r²SCAN+D3(BJ) gives a sheet of Zr$_2$PS$_2$ [R$\bar{3}$m] (1-layer) an energy of cleavage of 0.4 J/m².

DFT (LDA) gives a sheet of SiBiTe$_3$ [P$\bar{3}$1m] (thickness of 2 layers) an energy of cleavage of 0.2 J/m².

rev-vdW-DF2 gives a sheet of WReO$_6$ [Amm2] (thickness of 2 layers) an energy of cleavage of 0.4 J/m².

rVV10 predicts that a sheet of AgAuCl4 [C2/c] (2 layers) has an energy of cleavage of 0.3 J/m².